Simulation summary

the study of doping limits (r2SCAN, against HSE06's band edges) run on LiSrAs (Pnma, #62) finished: n-type doping limit below the conduction-band bottom = -0.08 eV, p-type doping limit above the valence-band top = -0.76 eV
the study of doping limits (r2SCAN+rVV10, against HSE06's band edges) run on GaAsSe (Pnma, #62) finished: n-type doping limit below the conduction-band bottom = 0.43 eV, p-type doping limit above the valence-band top = -0.19 eV, lower doping limit = -0.19 eV
the study of doping limits (r2SCAN+rVV10, against HSE06's band edges) run on Rb2SrBr4 (Pbam) finished: n-type doping limit below the conduction-band bottom = -0.10 eV, p-type doping limit above the valence-band top = 0.93 eV
the study of doping limits (r2SCAN+rVV10, against HSE06's band edges) run on InSbS4 (P2/m, #10) finished: n-type doping limit below the conduction-band bottom = -0.31 eV, p-type doping limit above the valence-band top = 0.65 eV, lower doping limit = -0.31 eV
the study of doping limits (r2SCAN, against HSE06's band edges) run on Pt2In2O7 (Fd-3m, #227) finished: n-type doping limit below the conduction-band bottom = 0.39 eV, p-type doping limit above the valence-band top = 0.13 eV, lower doping limit = 0.13 eV
the study of doping limits (r2SCAN, against HSE06's band edges) run on Li2SnSiS4 (I-42m) finished: n-type doping limit below the conduction-band bottom = 1.112 eV
the study of doping limits (r2SCAN, against HSE06's band edges) run on Sc2ZrO5 (Pnma, #62) finished: n-type doping limit below the conduction-band bottom = 1.66 eV, p-type doping limit above the valence-band top = 2.25 eV
the study of doping limits (r2SCAN, against HSE06's band edges) run on Cd2ZnS3 (Imm2) finished: n-type doping limit below the conduction-band bottom = -0.61 eV, p-type doping limit above the valence-band top = -0.07 eV
the study of doping limits (r2SCAN+rVV10, against HSE06's band edges) run on orthorhombic MgSiN2 (Pna21) finished: n-type doping limit below the conduction-band bottom = 0.84 eV, p-type doping limit above the valence-band top = 0.64 eV, higher doping limit = 0.84 eV
the study of doping limits (r2SCAN+rVV10, against HSE06's band edges) run on CuZnAuSnS4 (I-4, #82) finished: n-type doping limit below the conduction-band bottom = 0.58 eV, p-type doping limit above the valence-band top = 0.57 eV
the study of doping limits (r2SCAN, against HSE06's band edges) run on gallium orthoarsenate (C222_1, #20) finished: n-type doping limit below the conduction-band bottom = 0.20 eV, p-type doping limit above the valence-band top = 1.75 eV
the study of doping limits (r2SCAN, against HSE06's band edges) run on brookite titania finished: n-type doping limit below the conduction-band bottom = -0.50 eV, p-type doping limit above the valence-band top = 1.63 eV
the study of doping limits (r2SCAN, against HSE06's band edges) run on Ag5SiO4 (Pnnm, #58) finished: n-type doping limit below the conduction-band bottom = 0.09 eV
the study of doping limits (r2SCAN, against HSE06's band edges) run on silver metasilicate (P2_12_12_1, #19) finished: n-type doping limit below the conduction-band bottom = 0.261 eV, p-type doping limit above the valence-band top = -0.35 eV
the study of doping limits (r2SCAN, against HSE06's band edges) run on stannite Cu2CdSiTe4 (I-42m, #121) finished: n-type doping limit below the conduction-band bottom = 0.71 eV, p-type doping limit above the valence-band top = -0.05 eV, higher doping limit = 0.71 eV
the study of doping limits (r2SCAN+rVV10, against HSE06's band edges) run on Cd2Ge2As3P (C2, #5) finished: n-type doping limit below the conduction-band bottom = -0.37 eV, p-type doping limit above the valence-band top = -0.25 eV, lower doping limit = -0.37 eV
the study of doping limits (r2SCAN+rVV10, against HSE06's band edges) run on TlSmTe2 (R-3m, #166) finished: n-type doping limit below the conduction-band bottom = 0.16 eV, p-type doping limit above the valence-band top = -0.87 eV, lower doping limit = -0.87 eV
the study of doping limits (r2SCAN, against HSE06's band edges) run on CdBeS2 (Pna2_1, #33) finished: n-type doping limit below the conduction-band bottom = 0.45 eV, p-type doping limit above the valence-band top = -0.09 eV, higher doping limit = 0.45 eV
the study of doping limits (r2SCAN, against HSE06's band edges) run on AgIn2SbTe2 (I-4m2) finished: n-type doping limit below the conduction-band bottom = -0.41 eV, p-type doping limit above the valence-band top = 0.17 eV
the study of doping limits (r2SCAN, against HSE06's band edges) run on CdZnGe2P4 (I-4, #82) finished: n-type doping limit below the conduction-band bottom = 0.25 eV, p-type doping limit above the valence-band top = 0.13 eV, higher doping limit = 0.25 eV
the study of doping limits (r2SCAN, against HSE06's band edges) run on Ba2Mg(BO3)2 (R-3m, #166) finished: n-type doping limit below the conduction-band bottom = 1.86 eV, p-type doping limit above the valence-band top = 0.41 eV
the study of doping limits (r2SCAN+rVV10, against HSE06's band edges) run on zinc-blende CdS (F-43m) finished: n-type doping limit below the conduction-band bottom = -0.87 eV, p-type doping limit above the valence-band top = -0.08 eV, lower doping limit = -0.87 eV
the study of doping limits (r2SCAN, against HSE06's band edges) run on AgZn2InS4 (I-42m, #121) finished: n-type doping limit below the conduction-band bottom = 0.352 eV, p-type doping limit above the valence-band top = 0.63 eV
the study of doping limits (r2SCAN, against HSE06's band edges) run on CuZn2GaTe4 (I-42m, #121) finished: n-type doping limit below the conduction-band bottom = 0.82 eV, p-type doping limit above the valence-band top = 0.08 eV, lower doping limit = 0.08 eV